We ran r2SCAN on Ta$_2$Ru$_3$Pd$_3$ [Pmmm] and found that its electric field gradient V$_{zz}$ at Ta is 2.33 ×10²¹ V/m², its Ta quadrupolar asymmetry parameter η$_Q$ is 0.75, its magnitude of C$_Q$(Ta) is 179 MHz and its highest NQR transition frequency for Ta is 36.0 MHz.
We ran r2SCAN on Ca$_3$MgZn$_3$ [P2$_1$/m] and found that its electric field gradient V$_{zz}$ at Mg is -1.04 ×10²¹ V/m², its Mg quadrupolar asymmetry parameter η$_Q$ is 0.39, its magnitude of C$_Q$(Mg) is 4.98 MHz and its highest NQR transition frequency for Mg is 1.45 MHz.